Calculated properties

HfZr₃ (P6₃/mmc) / r2SCAN / r2SCAN superconducting coherence length in the clean limit: 685 nm / clean-limit London penetration depth (r2SCAN): 60 nm / twice the first moment of the Eliashberg function α²F(ω) in r2SCAN: 97 meV² / r2SCAN logarithmically averaged phonon energy ħω_log: 12.3 meV
Y₄PtGa₃ (Imm2) / r2SCAN / r2SCAN superconducting coherence length in the clean limit: 2677 nm / clean-limit London penetration depth (r2SCAN): 85 nm / twice the first moment of the Eliashberg function α²F(ω) in r2SCAN: 74 meV² / r2SCAN logarithmically averaged phonon energy ħω_log: 11.9 meV
Nd₃Rh₃Si (C2/m) / r2SCAN / r2SCAN superconducting coherence length in the clean limit: 1006 nm / clean-limit London penetration depth (r2SCAN): 96 nm / electron–phonon coupling constant times mean square phonon energy: 89.5 meV² / r2SCAN logarithmically averaged phonon energy ħω_log: 10.3 meV
K₂CdIn₇ (P4̄m2) / r2SCAN / r2SCAN superconducting coherence length in the clean limit: 1621 nm / clean-limit London penetration depth (r2SCAN): 53 nm / twice the first moment of the Eliashberg function α²F(ω) in r2SCAN: 46 meV² / r2SCAN logarithmically averaged phonon energy ħω_log: 7.5 meV / Jd (clean limit): 2.25 MA/cm²
In₄As₃S (I4̄2m) / r2SCAN / r2SCAN superconducting coherence length in the clean limit: 2807 nm / clean-limit London penetration depth (r2SCAN): 70 nm / twice the first moment of the Eliashberg function α²F(ω) in r2SCAN: 94 meV² / r2SCAN logarithmically averaged phonon energy ħω_log: 9.3 meV
Hf₅TiC₅ (C2/m) / r2SCAN / r2SCAN superconducting coherence length in the clean limit: 1691 nm / clean-limit London penetration depth (r2SCAN): 69 nm / twice the first moment of the Eliashberg function α²F(ω) in r2SCAN: 841 meV² / logarithmic average phonon frequency ω_log: 32.4 meV